Simulation summary

transition-state theory with Eckart tunneling on r²SCAN-D4//ωB97X-D3(BJ) run on protonolysis reaction MoCl4(g) + PH3(g) → Mo(PH2)Cl3(g) + HCl(g) (remark: the same calculation in ωB97M-V missed its lab check on rates) finished: log10(k∞/cm³ molecule⁻¹ s⁻¹) at 100 °C = -23.7, log10(k∞/cm³ molecule⁻¹ s⁻¹) at 200 °C = -21.4, log10(k∞/cm³ molecule⁻¹ s⁻¹) at 300 °C = -19.9, log10(k∞/cm³ molecule⁻¹ s⁻¹) at 400 °C = -18.8
DD-PBE0 on HSE06 geometries run on α-quartz silica (P3221), complex formed by substitutional C on the O site and a K interstitial defect, charge +1, spin 1, about C1 symmetry finished: total net spin on carbon atoms = 1.71 electrons, total net spin on potassium atoms = 0.03 electrons, total net spin on oxygen atoms = 0.18 electrons, total net spin on silicon atoms = 0.07 electrons
DFT-HSE06 run on zinc blende SiGe (F-43m), substitutional Hg on the Si site, an ordered alloy, charge 0, spin 1, about C3v symmetry, nucleus: Si with 4 Ge at 2.39 to 2.41 Å, 2.39 Å from the atom with the most spin, mean of 6 alike (remark: the ground state is unsure) finished: Voronoi atomic spin population ρ = 0.037 electrons, atomic p spin population ρp (PAW sphere) = 0.011 electrons, d contribution to the site's PAW-sphere spin magnetisation = 0.003 electrons
DFT-r2SCAN run on amorphous indium-zinc oxide (1:2 In:Zn), O atom (bonded to 2 In and 2 Zn; 3.57 Å from the defect) at an O vacancy with one H 2.4 Å away (charge -1; as H on metal; the missing O was bonded to 2 In and 2 Zn; the metals nearest to the vacant site are In at 1.8 Å, Zn at 2.2 Å, In at 2.4 Å, Zn at 2.4 Å and Zn at 3.5 Å) (remark: not checked against measurements; a learned potential made the glass; it may ionize in a larger cell; metals trap two of the electrons, and in HSE06 such forms are almost never as stable as charge +1; without the cell's charged background, about 0.2 eV higher per unit of positive charge; with the core hole its sign may differ) finished: initial-state O 1s core-level binding energy shift relative to the O average in the defect-free film = 0.14 eV, O 1s BE shift (initial state only, same atom, defective minus pristine) = -0.06 eV
DFT-r2SCAN run on tungsten carbide (P-6m2), Sb diffusion via vacancies, on C's site, paired with a vacancy of C (remark: not checked against measurements; activation energies built on it missed their lab check) finished: migration barrier within the (001) plane = 4.16 eV, upper-bound activation energy for migration in three dimensions = 5.74 eV, highest saddle-point energy for solute jumps, relative to the most stable solute–vacancy pair = 4.16 eV
rev-vdW-DF2 run on hydroxylated α-Al2O3(1-102) slab bearing 4.1 terminal and 4.1 bridged OH per square nanometer of surface, band of the bend of OH bonded to Al (the higher in wavenumber of 2 such; one mode per cell) at the reacting site after the step O-H* + HfCl4 → O-HfCl3* + HCl, 1.2 nm² cell (remark: such values missed their lab check in r2SCAN+rVV10; the product may have lower forms; less sure, as it couples to atoms that were held) finished: vibrational frequency in the harmonic approximation = 772 1/cm
r²SCAN + defect scattering theory run on nickel monoaluminide (Pm-3m), one added atom of aluminum, having taken the site of one Ni, which it pushed off (remark: not checked against measurements; a host atom left its site as it relaxed; may depend on the cell's size) finished: residual resistivity per atomic percent in the dilute limit = 11.5 μΩ cm per at.%
DFT-HSE06 run on 4H-silicon carbide (P63mc), complex formed by substitutional Al on the Si site and substitutional Be on the Si site, 4H polytype, charge -1, spin 1, on the hexagonal site of Si and the hexagonal site of Si, about C1 symmetry, nucleus: Al with 4 C at 1.96 to 2.01 Å, part of the defect, 3.63 Å from the atom with the most spin (remark: the ground state is unsure; rough, as it's sensitive to the k-mesh; the isotropic part lacks core polarization) finished: isotropic component of the aluminum-27 hyperfine interaction = -11.5 MHz, ²⁷Al anisotropic hyperfine constant b (A∥ = a + 2b) = 4.88 MHz
HSE06 on r²SCAN geometries run on amorphous In-Ga-Zn oxide (In:Ga:Zn = 1:2:1), In atom (bonded to 5 O; 3.32 Å from the defect) at an O vacancy (charge +2; the missing O was bonded to 2 In, 1 Ga and 1 Zn; nearest metals In at 2.3 Å, In at 2.5 Å, Ga at 2.5 Å, Zn at 2.5 Å and In at 3.3 Å) (remark: such values missed their lab check, which had only other elements; a learned potential made the glass) finished: nuclear quadrupole interaction constant C_Q(¹¹⁵In) = -127 MHz
DFT-HSE06 run on B1 lead sulfide, substitutional Sn on the S site (remark: spin-orbit coupling matters here, and is left out; a lower state may be missing; this method missed its lab check) finished: transition level ε(2-/4+) measured from the VBM = 0.39 eV, transition level ε(2-/4+) measured down from the CBM = 0.42 eV
rev-vdW-DF2 run on bare molybdenum (110) substrate, band of the bend of CH bonded to two C and Mo (the lower in wavenumber of 2 such; one mode per cell) at the reacting site before the step C5H5* + H* → CpH (earlier: CpH dissociates at a bond to H), 1.1 nm² cell (remark: not checked against measurements) finished: out-of-plane IR intensity per cell = 6.7 km/mol
LAK on r²SCAN geometries run on amorphous In-Ga-Zn oxide (In:Ga:Zn = 4:1:1), O atom (bonded to 1 In and 2 Zn; 3.02 Å from the defect) at interstitial H (charge +1; as a hydroxyl; nearest metals Ga at 2.3 Å, Ga at 2.6 Å, In at 2.7 Å, Zn at 3.2 Å and In at 3.2 Å) (remark: such values missed their lab check; a learned potential made the glass) finished: ¹⁷O C_Q = 4.69 MHz